Simulation summary

We ran DFT (PBEsol) on Cs4 Cu1 Rb1 Sb2 [R-3m] and found that its second-order elastic constant C13 is 4.02 GPa, its second-order elastic constant C33 is 36.69 GPa, its second-order elastic constant C44 is 2.91 GPa, its VRH Poisson's ratio is 0.365, its longitudinal wave velocity of the polycrystalline aggregate is 2.084 km s⁻¹ and its shear sound speed (polycrystalline) is 0.962 km s⁻¹.

When Co4 Ga3 Ge1 [P4/mmm] is calculated with DFT (PBEsol), the second-order elastic constant C13 is 166.0 GPa, the second-order elastic constant C33 is 245.2 GPa, the second-order elastic constant C44 is 80.51 GPa, the maximum atom-resolved spin moment is 0.564 μ_B, the VRH Poisson's ratio is 0.354 and the longitudinal wave velocity of the polycrystalline aggregate is 5.464 km s⁻¹.

We ran DFT (PBEsol) on TiNiAl2 [P3m1] and found that its second-order elastic constant C13 is 75.83 GPa, its second-order elastic constant C33 is 246.2 GPa, its second-order elastic constant C44 is 51.11 GPa, its VRH Poisson's ratio is 0.306, its longitudinal wave velocity of the polycrystalline aggregate is 6.395 km s⁻¹ and its shear sound speed (polycrystalline) is 3.379 km s⁻¹.

When Ti3Ni13 [P-6m2] is calculated with DFT (PBEsol), the second-order elastic constant C13 is 131.5 GPa, the second-order elastic constant C33 is 394.8 GPa, the second-order elastic constant C44 is 78.82 GPa, the maximum atom-resolved spin moment is 0.632 μ_B and the VRH Poisson's ratio is 0.311.

We ran DFT (r2SCAN) on TaVGe [P-62m] and found that its second-order elastic constant C13 is 137.9 GPa, its second-order elastic constant C33 is 282.8 GPa, its second-order elastic constant C44 is 133.1 GPa, its maximum atom-resolved spin moment is 1.357 μ_B, its VRH Poisson's ratio is 0.266 and its longitudinal wave velocity of the polycrystalline aggregate is 5.528 km s⁻¹.

When HfZrN [P3m1] is calculated with DFT (PBEsol), the second-order elastic constant C13 is 98.19 GPa, the second-order elastic constant C33 is 330.6 GPa, the second-order elastic constant C44 is 38.12 GPa, the VRH Poisson's ratio is 0.333, the longitudinal wave velocity of the polycrystalline aggregate is 5.023 km s⁻¹ and the shear sound speed (polycrystalline) is 2.512 km s⁻¹.

We ran DFT (PBEsol) on Ir1 Ni1 O4 [I41md] and found that its second-order elastic constant C13 is 186.3 GPa, its second-order elastic constant C33 is 319.4 GPa, its second-order elastic constant C44 is 98.65 GPa, its maximum atom-resolved spin moment is 0.543 μ_B, its VRH Poisson's ratio is 0.404 and its longitudinal wave velocity of the polycrystalline aggregate is 5.798 km s⁻¹.

When ScHfIr2 [P4/mmm] is calculated with DFT (PBEsol), the second-order elastic constant C13 is 155.1 GPa, the second-order elastic constant C33 is 275.2 GPa, the second-order elastic constant C44 is 82.97 GPa, the VRH Poisson's ratio is 0.327, the longitudinal wave velocity of the polycrystalline aggregate is 4.361 km s⁻¹ and the shear sound speed (polycrystalline) is 2.212 km s⁻¹.

We ran DFT (PBEsol) on SrGeF6 [R-3m] and found that its second-order elastic constant C13 is 37.99 GPa, its second-order elastic constant C33 is 145.5 GPa, its second-order elastic constant C44 is 26.31 GPa, its VRH Poisson's ratio is 0.342, its longitudinal wave velocity of the polycrystalline aggregate is 4.508 km s⁻¹ and its shear sound speed (polycrystalline) is 2.209 km s⁻¹.

We ran DFT (PBEsol) on Ir1 Na1 S2 [P-3m1] and found that its second-order elastic constant C13 is 40.87 GPa, its second-order elastic constant C33 is 97.05 GPa, its second-order elastic constant C44 is 26.98 GPa, its VRH Poisson's ratio is 0.280, its longitudinal wave velocity of the polycrystalline aggregate is 4.496 km s⁻¹ and its shear sound speed (polycrystalline) is 2.486 km s⁻¹.

When Ni1 Ta1 [P4/nmm] is calculated with DFT (PBEsol), the second-order elastic constant C13 is 181.0 GPa, the second-order elastic constant C33 is 343.1 GPa, the second-order elastic constant C44 is 110.6 GPa, the VRH Poisson's ratio is 0.332, the longitudinal wave velocity of the polycrystalline aggregate is 4.949 km s⁻¹ and the shear sound speed (polycrystalline) is 2.480 km s⁻¹.

When Cl6 Cs1 I1 [R-3m] is calculated with DFT (PBEsol), the second-order elastic constant C13 is 4.03 GPa, the second-order elastic constant C33 is 25.12 GPa, the second-order elastic constant C44 is 2.11 GPa, the VRH Poisson's ratio is 0.313, the longitudinal wave velocity of the polycrystalline aggregate is 1.972 km s⁻¹ and the shear sound speed (polycrystalline) is 1.028 km s⁻¹.

When YScSe2 [P-3m1] is calculated with DFT (PBEsol), the second-order elastic constant C13 is 72.53 GPa, the second-order elastic constant C33 is 148.6 GPa, the second-order elastic constant C44 is 76.05 GPa, the VRH Poisson's ratio is 0.262, the longitudinal wave velocity of the polycrystalline aggregate is 5.220 km s⁻¹ and the shear sound speed (polycrystalline) is 2.963 km s⁻¹.

When IrPt4Ni5 [P4/mmm] is calculated with DFT (PBEsol), the second-order elastic constant C13 is 208.6 GPa, the second-order elastic constant C33 is 325.9 GPa, the second-order elastic constant C44 is 143.5 GPa, the maximum atom-resolved spin moment is 0.632 μ_B, the VRH Poisson's ratio is 0.312 and the longitudinal wave velocity of the polycrystalline aggregate is 4.999 km s⁻¹.

We ran DFT (PBEsol) on Co5 Fe1 Pt6 [P4/mmm] and found that its second-order elastic constant C13 is 183.0 GPa, its second-order elastic constant C33 is 349.3 GPa, its second-order elastic constant C44 is 147.1 GPa, its maximum atom-resolved spin moment is 2.871 μ_B and its VRH Poisson's ratio is 0.288.

When Mn2 Rh3 Sb1 [P-3m1] is calculated with DFT (r2SCAN), the second-order elastic constant C13 is 118.1 GPa, the second-order elastic constant C33 is 317.8 GPa, the second-order elastic constant C44 is 69.42 GPa, the maximum atom-resolved spin moment is 4.088 μ_B, the VRH Poisson's ratio is 0.315 and the longitudinal wave velocity of the polycrystalline aggregate is 5.395 km s⁻¹.

We ran DFT (PBEsol) on NbMoCo4 [P-3m1] and found that its second-order elastic constant C13 is 173.4 GPa, its second-order elastic constant C33 is 466.6 GPa, its second-order elastic constant C44 is 89.95 GPa, its VRH Poisson's ratio is 0.307, its longitudinal wave velocity of the polycrystalline aggregate is 6.579 km s⁻¹ and its shear sound speed (polycrystalline) is 3.471 km s⁻¹.

When SrHOBr [P63mc] is calculated with DFT (PBEsol), the second-order elastic constant C13 is 20.18 GPa, the second-order elastic constant C33 is 62.55 GPa, the second-order elastic constant C44 is 10.02 GPa, the VRH Poisson's ratio is 0.323, the longitudinal wave velocity of the polycrystalline aggregate is 3.800 km s⁻¹ and the shear sound speed (polycrystalline) is 1.942 km s⁻¹.

When Co5 Fe7 Ni1 Pd1 [P4mm] is calculated with DFT (r2SCAN), the second-order elastic constant C13 is 168.0 GPa, the second-order elastic constant C33 is 238.7 GPa, the second-order elastic constant C44 is 130.1 GPa, the maximum atom-resolved spin moment is 3.219 μ_B and the VRH Poisson's ratio is 0.314.

When Al1 Cu1 In4 Se8 [P-42m] is calculated with BEEF-vdW, the second-order elastic constant C13 is 20.04 GPa, the second-order elastic constant C33 is 39.18 GPa, the second-order elastic constant C44 is 21.79 GPa and the VRH Poisson's ratio is 0.248.

When Ag2 Be1 S4 Sn1 [I-4] is calculated with DFT (PBEsol), the second-order elastic constant C13 is 60.61 GPa, the second-order elastic constant C33 is 83.85 GPa, the second-order elastic constant C44 is 25.85 GPa, the VRH Poisson's ratio is 0.362, the longitudinal wave velocity of the polycrystalline aggregate is 4.570 km s⁻¹ and the shear sound speed (polycrystalline) is 2.126 km s⁻¹.

When Co1 Ga3 Ti2 [P63/mmc] is calculated with DFT (PBEsol), the second-order elastic constant C13 is 90.74 GPa, the second-order elastic constant C33 is 289.6 GPa, the second-order elastic constant C44 is 108.1 GPa, the maximum atom-resolved spin moment is 0.614 μ_B, the VRH Poisson's ratio is 0.233 and the longitudinal wave velocity of the polycrystalline aggregate is 6.226 km s⁻¹.

When H2 Ra2 Te1 [I4/mmm] is calculated with DFT (PBEsol), the second-order elastic constant C13 is 20.88 GPa, the second-order elastic constant C33 is 41.64 GPa, the second-order elastic constant C44 is 16.94 GPa, the VRH Poisson's ratio is 0.274, the longitudinal wave velocity of the polycrystalline aggregate is 2.788 km s⁻¹ and the shear sound speed (polycrystalline) is 1.555 km s⁻¹.

When MnFe2Ni3 [P4/nmm] is calculated with DFT (PBEsol), the second-order elastic constant C13 is 140.8 GPa, the second-order elastic constant C33 is 336.3 GPa, the second-order elastic constant C44 is 144.8 GPa, the maximum atom-resolved spin moment is 2.518 μ_B and the VRH Poisson's ratio is 0.272.